Calculated properties

Calculations on Li₄CaTe₃ (#166) with DFT-PBE yield a density ρ of 3.68 g/cm3 and an atomization energy per atom of 3.15 eV atom⁻¹.

With r²SCAN+U, we obtain for NiCr(BO₃)₂ (#148) a density ρ of 4.38 g/cm3 and an energy relative to competing phases of 32 meV per atom.

With DFT-r2SCAN, we obtain for KNiRuF₇ (#74) a largest altermagnetic splitting between spin-up and spin-down bands of 0.23 eV, an average altermagnetic (AM) splitting of opposite-spin bands of 0.035 eV and an energy of the lowest non-altermagnetic order relative to the lowest altermagnetic order of 0.1 meV per magnetic atom.

With DFT-r2SCAN, we obtain for Fe₄Co₅Ge₃ (#156) a density ρ of 8.86 g/cm3, an energy relative to competing phases of 6 meV per atom, an atomization energy per atom of 4.67 eV atom⁻¹ and a N(EF) of 0.19 per eV per atom.